First-principles data

thermal ALD of Ru on Ru(0001) from Ru(C2H5)Cp(CO)2, then O2, then H2 (doses: 10 Pa for 2 s then 100 Pa for 10 s then 100 Pa for 10 s, with 5 s purges) was studied in a mean-field microkinetic model on RPBE//rev-vdW-DF2 (worse than guessing on published processes) (remark: this model missed its lab check; the model has no sink for the precursor's carbon, so any that stays limits growth; no growth of Ru, with solid RuO2 favoured; that may be false, as this functional puts deposition too far uphill), where its net Ru deposition per ALD cycle at 100 °C equals 0.00 atoms/nm².

thermal ALD of RuSi on Ru/Si-terminated CsCl-type RuSi(110) from Ru(Me-amd)2(CO)2, then SiH3CH3 (doses: 10 Pa for 2 s then 100 Pa for 10 s, with 5 s purges, Me-amd: N,N'-dimethylacetamidinate) was studied in a mean-field microkinetic model on rev-vdW-DF2 (worse than guessing on published processes) (remark: this model missed its lab check; growth from the precursor alone may be false; the model has no sink for the precursor's carbon, so any that stays limits growth; no growth of RuSi, with solid C favoured; that may be false, as this functional puts deposition too far uphill; the precursor alone deposits more if its residues can form a compound), where its net Ru deposition per ALD cycle at 400 °C equals 0.043 atoms/nm² and its net Si deposition per ALD cycle at 400 °C equals 0.065 atoms/nm².